{"formula": "Rb2KRuO4", "sg": "C2", "xc": "r2SCAN", "magnetization M [Bohr magnetons per atom]": 0.0}
{"formula": "Ti5Ge2Si2", "sg": "Cmce", "xc": "r2SCAN", "magnetization M [Bohr magnetons per atom]": 0.1}
{"formula": "TlCdPuTe3", "sg": "Cmcm", "xc": "r²SCAN+rVV10", "magnetization M [Bohr magnetons per atom]": 0.8}
{"formula": "Na3PuO4(O2)", "sg": "P21/c", "xc": "r2SCAN", "magnetization M [Bohr magnetons per atom]": 0.0}
{"formula": "Sc8Ga2Al", "sg": "Immm", "xc": "r2SCAN", "magnetization M [Bohr magnetons per atom]": 0.0}
{"formula": "Ca2CoGa2", "sg": "C2/m", "xc": "r2SCAN", "magnetization M [Bohr magnetons per atom]": 0.0}
{"formula": "VNi2Ir", "sg": "I-4m2", "xc": "r2SCAN", "magnetization M [Bohr magnetons per atom]": 0.0}
{"formula": "SrMnGe2S6", "sg": "C2/c", "xc": "r²SCAN+rVV10", "magnetization M [Bohr magnetons per atom]": 0.0}
{"formula": "ScCoGe", "sg": "P4/nmm", "xc": "r2SCAN", "magnetization M [Bohr magnetons per atom]": 0.0}
{"formula": "MgFe4Rh5", "sg": "P4/mmm", "xc": "r2SCAN", "magnetization M [Bohr magnetons per atom]": 1.8}
{"formula": "SrScIrO6", "sg": "P312", "xc": "r2SCAN", "magnetization M [Bohr magnetons per atom]": 0.2}
{"formula": "Co2Pd", "sg": "P-3m1", "xc": "r2SCAN", "magnetization M [Bohr magnetons per atom]": 1.3}
{"formula": "GdAgTe2", "sg": "P-421m", "xc": "r²SCAN+rVV10", "magnetization M [Bohr magnetons per atom]": 0.0}
{"formula": "LiCu2BP2O8(OH)2", "sg": "C2/c", "xc": "r2SCAN", "magnetization M [Bohr magnetons per atom]": 0.1}
{"formula": "CuTi2Te4", "sg": "Fd-3m", "xc": "r²SCAN+rVV10", "magnetization M [Bohr magnetons per atom]": 0.1}
{"formula": "TiTa4Nb3", "sg": "Pmmm", "xc": "r2SCAN", "magnetization M [Bohr magnetons per atom]": 0.0}